Formula & Space group & System & Method & Remark & Result \\
\hline
CrPd$_4$ & I4/m, No. 87 & - & MACE-MPA-0 (machine-learned potential) & not the ground state & bulk modulus B 150 GPa \\
SnCd$_4$Se$_5$ & I$\bar{4}$, No. 82 & - & GGA-PBEsol & - & theoretical lowest direct bandgap 1.451 eV \\
Ta$_3$Co$_2$Cu & P$\bar{3}$m1, No. 164 & - & EAM (force field) & - & V/N 14.1 A^3/atom \\
Cu$_3$AgGe$_2$S$_4$Te$_2$ & P1, No. 1 & - & r²SCAN & - & D$_{calc}$ 5.237 g/cm^3; mean NN distance 2.338 angstrom; lattice parameter along the a axis 6.737 angstrom; length of lattice vector b 6.783 angstrom; length of lattice vector c 6.922 angstrom; average nearest-neighbor distance around Ag (CN = 4) 2.596 angstrom \\
stannite Cu$_2$ZnSiS$_4$ & - & - & PET-OMAD-S (machine-learned potential) & without LO-TO splitting & highest-frequency Γ mode without LO–TO splitting 497 cm^-1 \\
CuNiO$_2$ & C2/m, No. 12 & - & PBEsol+SOC & - & total magnetic moment per atom 0.25 Bohr magnetons per atom \\
ordered Sn$_{0.625}$Si$_{0.375}$ & Cm, No. 8 & - & GFN1-xTB (tight binding) & - & V/N 28.9 A^3/atom \\
AlB$_2$P$_3$ & P3m1, No. 156 & -1.5% uniaxial strain along [0001] & r²SCAN & without LO-TO splitting & highest-frequency Γ mode without LO–TO splitting 782 cm^-1 \\
Hf2Zr2SeS4Te3 & Pm & - & optPBE-vdW & - & V/N 27.2 A^3/atom \\
Nb$_5$Ni & Cmmm, No. 65 & at 5 GPa & r²SCAN & - & d$_{max}$ from Ni to its first coordination shell 3.275 angstrom; volumetric change -2.585 % \\
B$_4$P$_3$Sb & P3m1, No. 156 & +1% uniaxial strain along [1-100] & r²SCAN & - & mean transverse strain ε$_{trans}$ -0.102 % \\
NaBaNb2O6 & P4/mmm & - & r²SCAN & - & lattice parameter along the a axis 5.693 angstrom; length of lattice vector c 4.038 angstrom; D$_{calc}$ 5.609 g/cm^3; mean NN distance 2.180 angstrom \\
HfGe$_3$O$_8$ & Pm, No. 6 & - & r2SCAN50 & - & theoretical band-gap energy 8.38 eV \\
Ga$_4$CO$_4$ & I$\bar{4}$, No. 82 & - & DD-PBE0+SOC & - & theoretical band-gap energy 4.18 eV \\
Ni$_2$AuIn & P4/mmm, No. 123 & - & r²SCAN & doubtful & mean Fermi speed 3.821 10⁵ m/s \\
BaCu$_2$GeS$_4$ & P3$_1$21, No. 152 & +1.6% biaxial strain in the (0001) plane, other dimensions held & r²SCAN & - & wavenumber of the lowest-lying optical phonon at the Brillouin zone centre (negative if imaginary) 47.54 cm^-1; average high-frequency dielectric constant 7.032; mean long-wavelength refractive index 2.652 \\